{"compound": "Sn2PbTe3", "space_group": "Immm", "method": "SevenNet-0 (machine-learned potential)", "volume [Å³/atom]": 34}
{"compound": "Mg2GeSiO6", "space_group": "Cc", "system": "+1.2% uniaxial strain along [001]", "method": "PBEsol", "volume [Å³/atom]": 11}
{"compound": "AlAu5", "space_group": "P4/mmm", "system": "biaxial ε∥ = +1.6%, (001) plane", "method": "SevenNet-l3i5 (machine-learned potential)", "volume [Å³/atom]": 18}
{"compound": "NiBa3N2O", "space_group": "P4/mmm", "method": "PBEsol", "volume [Å³/atom]": 21}
{"compound": "Pd3SeS5", "space_group": "R3", "system": "biaxial ε∥ = -1%, (0001) plane", "method": "r²SCAN+D3(BJ)", "volume [Å³/atom]": 18}
{"compound": "Fe5B2Si", "space_group": "I4/mcm", "method": "r2SCAN", "volume [Å³/atom]": 10}
{"compound": "HgCo2RhSc4", "space_group": "R-3m", "system": "biaxial ε∥ = -1.2%, (0001) plane", "method": "PBEsol", "volume [Å³/atom]": 16}
{"compound": "Cu5ScSb", "space_group": "P4/mmm", "method": "PBEsol+SOC", "volume [Å³/atom]": 15}